Calculated properties

hybrid DFT (HSE06) predicts that the P$_{N}$ defect in Si$_{2}$CN$_{4}$ (space group Aea2) (on the 8b site with 1 C neighbours at a mean 1.21 Å) (remark: this charge state isn't settled) has a distance from the P atom to its nearest neighbour, C (charge +2) of 1.76 Å, a displacement of the P atom from the lattice site (charge +2) of 1.44 Å, a distance from the P atom to its nearest neighbour, C (charge +1) of 1.68 Å, a displacement of the P atom from the lattice site (charge +1) of 1.06 Å, a distance from the P atom to its nearest neighbour, C (charge 0) of 1.64 Å and a displacement of the P atom from the lattice site (charge 0) of 0.94 Å.